First-principles data

compound	symmetry	case	functional	remark	result
ZnBaO2	#152	La incorporated on the Ba sublattice (La_Ba)	r2SCAN with HSE06 band edges	further charges may be stable	donor level (+/0) above E_v 3.91 eV; donor level (+/0) below E_c 0.03 eV
alpha-YSF	#129	Eu incorporated on the Y sublattice (Eu_Y)	HSE06	-	acceptor level (0/−) above E_v 1.54 eV; acceptor level (0/−) below E_c 0.74 eV
CaZrGeO5	P-1	Nb on Zr's site, site 1a at 0 0 0	r2SCAN with HSE06 band edges	-	donor level (+/0) above E_v 4.20 eV; donor level (+/0) below E_c 1.47 eV; triple acceptor level (2−/3−) above E_v 5.01 eV; triple acceptor level (2−/3−) below E_c 0.66 eV
melt-quenched amorphous Al–N–O (42.9 at.% Al, 14.3 at.% N and 42.9 at.% O)	-	Cu interstitial (Cu_i), ⟨…⟩ over sites	HSE06	this method failed its lab check in oxides; a learned potential made the glass	double donor level (2+/+) above E_v 0.90 eV; double donor level (2+/+) below E_c 3.67 eV; donor level (+/0) above E_v 3.91 eV; donor level (+/0) below E_c 0.66 eV; acceptor level (0/−) above E_v 3.54 eV; acceptor level (0/−) below E_c 1.03 eV
Tl3BSe3	#11	interstitial B (B_i)	HSE06	further charges may be stable	acceptor level (0/−) above E_v 0.88 eV; acceptor level (0/−) below E_c 0.35 eV
ordered Mg0.2Cd0.8Se	#82	interstitial Cd (Cd_i)	r2SCAN+rVV10 with HSE06 band edges	further charges may be stable	double donor level (2+/+) above E_v 1.84 eV; double donor level (2+/+) below E_c 0.09 eV; donor level (+/0) below E_c 0.02 eV
Lu2WO6	P212121	W on Lu's site, site 4a at 0.01 0.1 0.47	r2SCAN with HSE06 band edges	further charges may be stable	triple donor level (3+/2+) above E_v 3.36 eV; triple donor level (3+/2+) below E_c 1.60 eV; double donor level (2+/+) above E_v 3.67 eV; double donor level (2+/+) below E_c 1.29 eV; donor level (+/0) above E_v 3.91 eV; donor level (+/0) below E_c 1.06 eV
B6P	#166	C incorporated on the P sublattice (C_P)	HSE06	-	acceptor level (0/−) above E_v 0.14 eV; acceptor level (0/−) below E_c 3.08 eV